Simulation summary

According to r2SCAN, substitutional Co on the Si site (Co(Si)) in 4H-SiC (space group P6_3mc) (at the 2b Wyckoff position with 4 C nearest neighbours, average distance 1.89 Å) has a minimum Co–C interatomic distance in charge state +1 of 1.88 Å, a Co off-site displacement, q = +1 of 0.02 Å, a minimum Co–C interatomic distance in charge state 0 of 1.91 Å, a Co off-site displacement, q = 0 of 0.03 Å, a minimum Co–C interatomic distance in charge state -2 of 2.00 Å and a Co off-site displacement, q = -2 of 0.01 Å.